[r²SCAN] AgCo7 intermetallic [P-6m2, #187]: density of states within about 0.2 eV of the Fermi level = 0.800 states/eV per atom, spin polarisation near the Fermi level = -69.06 %, largest spin moment on one atom = 1.935 μB
[rSCAN] Co7In intermetallic [Fm-3m, #225] (remark: doubtful): density of states within about 0.2 eV of the Fermi level = 0.838 states/eV per atom
[r2SCAN+SOC] CsCl-type PbTe, P = 4.5 GPa: density of states within about 0.2 eV of the Fermi level = 0.662 states/eV per atom, mean Fermi velocity = 5.969 10⁵ m/s
[GGA-PBEsol] Co6PtNi [C2/m], -2.4% uniaxial strain along [100]: density of states within about 0.2 eV of the Fermi level = 1.017 states/eV per atom, spin polarisation near the Fermi level = -67.67 %, largest spin moment on one atom = 1.730 μB, energy relative to the unstrained cell = 5.233 meV/atom, uniaxial stress, positive in tension = -6.621 GPa
[GGA-PBEsol] BaPd2AsSb [I4/mmm, #139], applied [001]–[110] shear of +6.75%: density of states within about 0.2 eV of the Fermi level = 0.464 states/eV per atom, energy relative to the unstrained cell = 14.12 meV/atom, shear stress = 2.991 GPa
[OFR2] Hf2TaSi2 [P4/mbm]: density of states within about 0.2 eV of the Fermi level = 0.364 states/eV per atom
[r²SCAN] SrMgAg2In2 [P-3m1], +0.5% biaxial strain in the (0001) plane: density of states within about 0.2 eV of the Fermi level = 0.398 states/eV per atom, energy relative to the unstrained cell = 0.465 meV/atom, mean in-plane stress, positive in tension = 0.690 GPa
[GGA-PBEsol] MnNi6In intermetallic [P4/mmm, #123], with the lattice vectors of MnPd6In: density of states within about 0.2 eV of the Fermi level = 1.183 states/eV per atom, spin polarisation near the Fermi level = -44.57 %, largest spin moment on one atom = 3.558 μB, magnetocrystalline anisotropy (positive for an easy axis) = 0.033 meV/atom, magnetocrystalline anisotropy per volume (positive for an easy axis) = 0.357 MJ/m³, orbital moment of the most magnetic element = 0.015 μB
[HSE12] Co3NiAl4 intermetallic [P3m1, #156]: density of states within about 0.2 eV of the Fermi level = 0.265 states/eV per atom, spin polarisation near the Fermi level = -2.71 %, largest spin moment on one atom = 2.084 μB
[r²SCAN] potassium osmium bromide (K2OsBr6) [Fm-3m, #225], uniaxial strain ε = -2% along [111]: density of states within about 0.2 eV of the Fermi level = 0.572 states/eV per atom, spin polarisation near the Fermi level = -100 %, largest spin moment on one atom = 1.516 μB, energy relative to the unstrained cell = 1.042 meV/atom, uniaxial stress, positive in tension = -0.537 GPa
[r²SCAN] CdPt2Al intermetallic [P4/mmm, #123]: density of states within about 0.2 eV of the Fermi level = 0.282 states/eV per atom, mean Fermi velocity = 8.344 10⁵ m/s, shear modulus (Hill average) = 52.02 GPa, Young's modulus (Hill average) = 141.8 GPa, elastic constant C11 = 247.9 GPa, elastic constant C12 = 122.9 GPa
[HSE] Hf3Rh intermetallic [Cmcm, #63]: density of states within about 0.2 eV of the Fermi level = 0.642 states/eV per atom, shear modulus (Hill average) = 35.35 GPa, Young's modulus (Hill average) = 97.49 GPa, Poisson's ratio (Hill average) = 0.379, longitudinal speed of sound in a polycrystal = 3.703 km/s, transverse speed of sound in a polycrystal = 1.634 km/s
[HISS] Mn5Si2Al [I4/mmm, #139]: density of states within about 0.2 eV of the Fermi level = 0.371 states/eV per atom, spin polarisation near the Fermi level = -35.66 %, largest spin moment on one atom = 3.591 μB
[GGA-PBEsol] Ni3Pd2Al [C2/m], on the lattice of Ni3Cu2Al: density of states within about 0.2 eV of the Fermi level = 0.880 states/eV per atom
[HSE] ZrPdNiAl [P-6m2]: density of states within about 0.2 eV of the Fermi level = 0.509 states/eV per atom
[SCAN] Hf4BP3 [Pm-3m, #221], P = 3 GPa: density of states within about 0.2 eV of the Fermi level = 0.329 states/eV per atom
[r²SCAN] SrGe2P2 [R-3m, #166], uniaxial strain ε = +1.5% along [0001]: density of states within about 0.2 eV of the Fermi level = 0.048 states/eV per atom
[r²SCAN] platinum zinc germanide (Pt2ZnGe2) [P-3m1, #164], P = 2 GPa: density of states within about 0.2 eV of the Fermi level = 0.387 states/eV per atom
[v2-sregTM] Ni3Cu5 [P4mm], -1% uniaxial strain along [110]: density of states within about 0.2 eV of the Fermi level = 0.860 states/eV per atom
[HSE] silver selenide (Ag2Se3) [Immm, #71]: density of states within about 0.2 eV of the Fermi level = 0.214 states/eV per atom
[HSE] RhPtAgAl intermetallic [F-43m, #216], P = 5 GPa: density of states within about 0.2 eV of the Fermi level = 0.381 states/eV per atom, mean Fermi velocity = 6.660 10⁵ m/s
[optB88-vdW] WZnSi2 [I-4m2], on the lattice of WZnAl2: density of states within about 0.2 eV of the Fermi level = 0.640 states/eV per atom, mean Fermi velocity = 4.064 10⁵ m/s
[HSE06+D3(BJ)] hafnium telluride (Hf3Te2) [I4/mmm, #139], (001) plane strained biaxially by -1.2%: density of states within about 0.2 eV of the Fermi level = 0.283 states/eV per atom, energy relative to the unstrained cell = 5.574 meV/atom, mean in-plane stress, positive in tension = -3.318 GPa
[GGA-PBEsol] sodium niobium fluoride (NaNbF3) [Imma, #74] (remark: doubtful: a missing or small moment may come from starting with too little spin, or none): density of states within about 0.2 eV of the Fermi level = 0.625 states/eV per atom